{"compound": "rhombohedral HgCdSSe", "space_group": "R3m", "system": "(112̄0) surface plane, 8.6 Å thick film", "method": "r²SCAN", "⟨dNN⟩ [Å]": 2.535, "distance between the top and bottom atomic planes of the slab [Å]": 7.146, "minimum atomic pair distance r_min [Å]": 2.489}